InPSe2S2 (P1) | hybrid DFT (HSE06) | computed E<sub>g</sub>: 2.87 eV
CrNiRh<sub>2</sub> (P4/mmm) | DFT (r2SCAN) | computed E<sub>g</sub>: 0.00 eV
Zr11VO24 (Pmm2) | hybrid DFT (HSE06) | computed E<sub>g</sub>: 3.09 eV
Sr4PdZn (C2/c) | DFT (r2SCAN) | computed E<sub>g</sub>: 0.00 eV
GdAgS<sub>2</sub> (P4<sub>1</sub>2<sub>1</sub>2) | hybrid DFT (HSE06) | computed E<sub>g</sub>: 2.72 eV
FeHgAsO (P4/nmm) | hybrid DFT (HSE06) | computed E<sub>g</sub>: 0.00 eV
Ba<sub>4</sub>HfN<sub>4</sub> (P-1) | DFT (r2SCAN) | computed E<sub>g</sub>: 1.28 eV
MgHfCoPt (F-43m) | DFT (r2SCAN) | computed E<sub>g</sub>: 0.00 eV
RaYbCuS<sub>3</sub> (Cmcm) | hybrid DFT (HSE06) | computed E<sub>g</sub>: 1.39 eV
C<sub>7</sub>H<sub>7</sub>N<sub>3</sub>O (P2<sub>1</sub>/c) | hybrid DFT (HSE06) | computed E<sub>g</sub>: 4.13 eV
NiTcBr<sub>6</sub> (P-31m) | hybrid DFT (HSE06) | computed E<sub>g</sub>: 2.46 eV
chalcopyrite In<sub>0.5</sub>Ga<sub>0.5</sub>P | GW (G0W0@r2SCAN) | computed E<sub>g</sub>: 2.01 eV; vs lab value: In0.5Ga0.5P (alloy): band gap 1.99 eV (13 K, direct)
SrAg<sub>2</sub>NpBr<sub>8</sub> (P-1) | r2SCAN+U | computed E<sub>g</sub>: 1.18 eV
RbTmSeS (R3m) | r2SCAN+rVV10 (remark: 4f levels left out) | computed E<sub>g</sub>: 2.36 eV
Li<sub>3</sub>Mn<sub>2</sub>FeO<sub>6</sub> (C2/m) | hybrid DFT (HSE06) | computed E<sub>g</sub>: 2.01 eV
PbHgO (P4/nmm) | hybrid DFT (HSE06) | computed E<sub>g</sub>: 0.00 eV
InZr<sub>3</sub>N<sub>2</sub> (P6<sub>3</sub>/mmc) | hybrid DFT (HSE06) | computed E<sub>g</sub>: 0.00 eV
C<sub>12</sub>H<sub>10</sub>N<sub>2</sub>O<sub>3</sub> (P-1) | hybrid DFT (HSE06) | computed E<sub>g</sub>: 2.96 eV
Na6CdCl8 (Fm-3m) | hybrid DFT (HSE06) | computed E<sub>g</sub>: 5.60 eV
Li<sub>6</sub>AgF<sub>12</sub> (R-3) | hybrid DFT (HSE06) | computed E<sub>g</sub>: 0.29 eV
LaPt<sub>3</sub>As (I4mm) | hybrid DFT (HSE06) | computed E<sub>g</sub>: 0.00 eV
C<sub>15</sub>H<sub>11</sub>ClO<sub>2</sub> (P-1) | hybrid DFT (HSE06) | computed E<sub>g</sub>: 3.66 eV
CeIClF (R3m) | hybrid DFT (HSE06) | computed E<sub>g</sub>: 4.02 eV
NpO(PO<sub>4</sub>) (Pnma) | hybrid DFT (HSE06) | computed E<sub>g</sub>: 3.28 eV